According to r2SCAN, Au2 O4 Si1 Zn1 (space group No. 82) has a V/N of 13.1 Å^3/atom.
At the TM level, Na2CdZn3AlGaS8 (space group P1) shows a hole effective mass mh* harmonically averaged over directions of 0.649 m₀.
At the WC level, Ba2BeAs2 (space group Cmc21) (remark: doubtful: it includes the strain energy of another functional's geometry) shows a formation enthalpy of -0.84 eV/atom.
According to MS-B86bl, Si7 Sn3 (space group No. 160) has a formation enthalpy of 0.16 eV/atom.
According to PET-OMat-S (machine-learned potential), Ge4 Ni1 Pt3 Zr4 (space group No. 160) has an elastic constant C44 of 58.80 GPa, a Hill-averaged Poisson ratio of 0.310, a speed of sound (longitudinal, polycrystalline) of 4.898 km s⁻¹, a S-wave velocity of the polycrystalline material of 2.572 km s⁻¹ and a Debye characteristic temperature from elastic data of 319.7 K.
At the HSE06 level, Ca1 La1 Mg1 O6 W1 (space group No. 8) shows a calculated band gap Eg of 0.00 eV.
According to GLLB-SC, P2 Si1 Zn1 (space group No. 33) has a calculated band gap Eg of 2.43 eV. Measurements on P2 Si1 Zn1 (chalcopyrite, I-42d) find a band gap of 2.07 eV (pseudodirect).
According to HSE06, Cd1 Mg3 S2 Te3 Zn1 (space group No. 8) (biaxial ε∥ = -1.6%, (001) plane) has a calculated lowest direct band-gap energy E_dir of 2.186 eV.
At the r2SCAN level, TiAl3-type TaNi3 (biaxial ε∥ = -1.2%, (001) plane) shows a N(E) within ~0.2 eV of EF of 0.361 states/eV per atom, a Fermi velocity averaged over the Fermi surface of 4.547 10⁵ m/s, an E(ε) − E(0) of 4.215 meV per atom and an average in-plane stress (σxx + σyy)/2 (tensile > 0) of -4.788 GPa.
At the PET-MAD-S 1.6 (machine-learned potential) level, Ag1 Zn1 (space group No. 129) shows a formation enthalpy of -0.02 eV/atom. Measurements on Ag1 Zn1 (phase not stated) find a formation enthalpy of -14.2 kJ/mol (298 K).
According to HSE06, Au2 Mg1 Mn2 Sn1 (space group No. 44) (remark: not the ground state; doubtful: it relaxed to a cell whose proportions differ from the given one's by over 8%) has a V/N of 20.1 Å^3/atom.
At the r2SCAN level, Al1 Hf1 In1 Zr1 (space group No. 99) (in the unit cell of HfTiInAl) (remark: doubtful) shows a c-axis resistivity–mean free path product of 32.18 10⁻¹⁶ Ω m².